Computed values

Within HSE06, an interstitial H atom in tungstenite (WS2) in P63/mmc (2H polytype, at the measured lattice, charge 0, Cs symmetry, local vibrational mode: the 3rd highest of 4, a bend or wag of H across its bond to S) is found to have an ω_harm of 600 cm⁻¹.
Within r²SCAN, a defect pair of an interstitial H atom and a Ge dopant on an Al site in corundum (Al2O3) (charge 0, C3 symmetry, local vibrational mode: the highest of 2, mainly a stretch of Ge-H) is found to have an ω_harm of 2354 cm⁻¹ and an ω_harm (defect H → D) of 1677 cm⁻¹.